optB86b-vdW run on InSnF3 (#129) finished: energy above the convex hull of competing phases = 41 meV/atom
DFT (r2SCAN) run on KNaMg2H6 (Fm-3m) finished: energy above the convex hull of competing phases = 13 meV/atom
DFT (r2SCAN) run on BaAg2Cl4 (#97) finished: energy above the convex hull of competing phases = 56 meV/atom
HSE06+D3 run on bismuth trichloride (#147) finished: energy above the convex hull of competing phases = 8 meV/atom
DFT (r2SCAN) run on AcMgSi (#139) finished: energy above the convex hull of competing phases = 28 meV/atom, density of states at the Fermi level = 0.27 per eV per atom
DFT (r2SCAN) run on Er2Rh2ZnGa3 (#8) finished: energy above the convex hull of competing phases = 33 meV/atom, density of states at the Fermi level = 0.52 per eV per atom
DFT (r2SCAN) run on URh2Cd2 (#139) finished: energy above the convex hull of competing phases = 70 meV/atom, density of states at the Fermi level = 0.56 per eV per atom
HSE06+D3 run on Zn2ZrON2 (P3m1) finished: energy above the convex hull of competing phases = 75 meV/atom
r2SCAN+rVV10 run on Hf2P3S (#129) finished: energy above the convex hull of competing phases = 65 meV/atom, density of states at the Fermi level = 0.23 per eV per atom
r2SCAN+rVV10 run on Ca2ZnO2Cl2 (#139) finished: energy above the convex hull of competing phases = 59 meV/atom